Within r2SCAN molecular dynamics, one impact of a neutral 6.8 eV Xe atom on Pt(111) without adsorbates (approach at 30° from perpendicular, extrapolated incoming path passing two first-layer Pt atoms at 1.38 and 1.69 Å, target temperature 0 K, depth increasing inward from the highest host atom) (remark: one trajectory, not a mean) is found to have a projectile depth after 118.7 fs of -1.62 Å, a projectile depth after 154.7 fs of -1.82 Å, a projectile depth after 190.7 fs of -2.25 Å, a projectile depth after 226.7 fs of -2.73 Å, a projectile depth after 298.7 fs of -3.70 Å and a projectile depth after 334.7 fs of -4.17 Å.
the reaction SiI3N(C(CH3)(NCH3))(CH3)* → SiI2N(C(CH3)(NCH3))(CH3)* + I* on Si-terminated NiSi2(111) was studied in rev-vdW-DF2 (remark: this method missed its lab check), where its E_TS relative to the gas-phase reactant equals -0.67 eV.
Within PBEsol ΔSCF on r2SCAN+rVV10 geometries, a C atom (bonded to 3 H and Si; C-Si 1.86 Å) of intact adsorbed SiMe3(OMe) on pristine α-Al2O3(0001) (adsorbate coverage of 0.73 per nm²) (remark: its lab check passed, but had no case like this; at best metastable, as a reacted form is lower) is found to have a C 1s BE (vs. E_vac of the adsorbate-free surface, one-point calibration to experiment) of 290.22 eV.
An O atom (bonded to 1 In, 1 Ga and 1 Zn at 1.81 to 2.09 Å) in low-density amorphous InGaZnO4 (5.24 g/cm³) (non-defective cell, melt-quench realization 5) was studied in DFT (r2SCAN) (remark: such values missed their lab check; a learned potential made the glass), where its ¹⁷O quadrupole coupling constant (C_Q) equals 4.21 MHz and its electric field gradient asymmetry parameter equals 0.77.
Within r2SCAN+rVV10, a free-standing (100) film of 6 cation layers cut from monoclinic (P21/c) Hf0.5Zr0.5O2 (Hf and Zr in alternate planes, with 1 NH3 taken up on each face per 27 Å² cell) (remark: not checked against measurements; sensitive to the arrangement of H; the k-mesh can miss a band edge) is found to have an ionisation energy (mean of both faces) of 5.50 eV, an average electron affinity (EA) of the top and bottom surfaces of 1.51 eV and a calculated energy band gap (counting any surface states) of 4.0 eV.
Within rev-vdW-DF2//r2SCAN+rVV10, InMe3 adsorbed on bare bixbyite In2O3(111) (coverage 0.56 per nm², reacted: split into InC2H6 (on O) and CH3 (on O), 1 In-C bond opened) (remark: not checked against measurements; electrons probably enter the slab's conduction band, so it's sensitive to the cell and method; other products may be lower) is found to have a reactive chemisorption energy, gas-phase reference (negative = exothermic) of -2.50 eV.
the reaction Al(hfac)(CH3)2* → Al(hfac)(CH3)* + CH3* on Rh(111) (hfac: hexafluoroacetylacetonate) was studied in RPBE//rev-vdW-DF2 (remark: the barrier may be far too high, as the path may not begin at the reactant's lowest pose; the path may not begin at the reactant's pose), where its E_TS relative to the gas-phase reactant equals 0.59 eV.
Within BEEF-vdW on rev-vdW-DF2 geometries, an ordered monolayer of the aminosilane C16H34F3NSi (O-H* + R-SiMe2(NMe2) → O-SiMe2R* + HNMe2, R = 12,12,12-trifluorododecyl) on α-quartz SiO2(0001) surface with a geminal silanol density of 9.7 nm⁻² (surface density 3.25 molecules per nm², 2 in each cell) (remark: not checked against measurements) is found to have a reaction energy per molecule relative to the uncoated surface and gas-phase molecules (negative = favorable) of -0.65 eV.
5-atom gold cluster on the (100) surface of copper (minimum-energy configuration found, non-reacted with the surface) was studied in r2SCAN+rVV10 (remark: this method missed its lab check; a larger cell may hold a lower, longer shape), where its energy released per atom when isolated adatoms aggregate into the cluster (positive if exothermic) equals 0.13 eV, its energy to remove one atom from the cluster as an isolated adatom equals 0.22 eV, its ΔE per atom relative to bulk metal equals -0.09 eV, its average binding energy per atom of the supported cluster, free-atom reference (positive = bound) equals 3.91 eV and its energy required to break up into separate 3- and 2-atom clusters on the surface equals 0.15 eV.
Within r2SCAN+rVV10, the reaction Si3H8(g) + H* → SiH3* + Si2H6(g) (exchange with a surface group; the molecule's Si atom gives one of its own H atoms to the leaving group, and takes the surface's) at a surface Ge atom on H-terminated Ge(001)-(2×1) (lateral cell area of 2.56 nm²) is found to have a length of the newly formed Si-Ge bond in the product of 2.37 Å and a length of the newly formed Si-H bond in the product of 1.49 Å.
the aqueous cleavage of the Sn-O bond of Sn(OH)3-OIn(OH)2(H2O) (a cluster model of an oxide of In, Ga, Zn or Sn, such as IGZO or ITO) by HF2⁻ (with 3 extra explicit water molecules and 1 M etchant, route where the new group first attaches to the metal) was studied in r2SCAN-D4/SMD//B3LYP-D4 (remark: this method missed its lab check; includes the metal's uptake of water; the metal may hold too few waters; forms with a further bridge, which can be much lower, were left out), where its relative Gibbs energy of the pre-reactive complex (25 °C, separated reactants as zero) equals -86.7 kJ mol⁻¹, its G(TS1) − G(separated reactants) for Sn–F bond formation with H transfer at 25 °C equals -73.0 kJ mol⁻¹, its relative free energy ΔG of IM1 at 25 °C (bond still intact, new ligand other than water at the metal centre, separated reactants taken as zero) equals -126.6 kJ mol⁻¹, its Gibbs energy at 25 °C of the second transition state, where the tin–fluorine bond forms, referenced to infinitely separated reactants equals -78.3 kJ mol⁻¹, its free energy of intermediate 2, with the bond unbroken and a new non-aqua ligand on the metal centre, relative to the isolated reactants at 25 °C equals -143.9 kJ mol⁻¹ and its Gibbs energy ΔG of the Sn–O bond-breaking transition state TS3 at 25 °C referenced to infinitely separated reactants equals -88.7 kJ mol⁻¹.
Within DFT (r2SCAN), Al1 Ru1 in Pm-3m (biaxial tension, ε_xx = ε_yy, σ_zz = 0, z ⊥ (111)) (remark: run without spin, though a magnetic state lies lower at the highest stress; past the first instability in r2SCAN) is found to have an average in-plane true stress at 22% biaxial strain of 36.8 GPa and an average in-plane true stress at 24% biaxial strain of 36.0 GPa.